First-principles data

crystal  space group  case  experimental value  functional  remark  result
MgZnO2  I41/amd  -  -  SevenNet-0 (machine-learned potential)  -  average volume per atom 9.9 A^3/atom
WMoS2Te2  P-6m2  Nb substituting for Mo, 1 in 4  -  LDA  -  calculated widest DOS gap near the Fermi level E_F 0.325 eV; calculated energy separation between the highest filled and lowest empty states 0.000 eV
TaMoCo6  P4/mmm, no. 123  point defect V_Co^{0} (next to 8 Co and 4 Mo), 32-atom cell, from the pure elements  -  PBE  -  E_f 2.14 eV
zinc-blende gallium monoarsenide  F-43m, no. 216  (110) facet, 4.0 Å film  ionisation energy 5.47 eV ((110) face, 300 K, photoelectric threshold)  r2SCAN  -  VBM depth below vacuum 5.51 eV
GeC3Si12  R3  -  -  GFN1-xTB (tight binding)  -  mean density of states in a window of roughly ±0.4 eV centred on E_F 0.238 states/eV per atom; Voigt–Reuss–Hill shear modulus 38.32 GPa; VRH-averaged elastic modulus E 103.2 GPa; frequency of the highest optical mode at Γ in the computed cell 683.6 cm⁻¹; energy relative to the composition-weighted average of GeSi3 and CSi3 in their R-3 forms 59.02 meV/atom; Poisson's ratio (Hill) 0.346
LaRhGe3  I4mm  -  -  PET-OMAD-S (machine-learned potential)  -  average volume per atom 19.3 A^3/atom
SnSiGe2  R3m, no. 160  (11-20) facet, 6.2 Å film, hydrogen-capped  -  PBEsol  -  electron affinity (EA) 3.42 eV
GaAlN2  P3m1, no. 156  point defect Ge_Al (site 2 of 3), 1 in 12  -  TPSS  doubtful: it includes the strain energy of another functional's geometry  substitutional energy 4.34 eV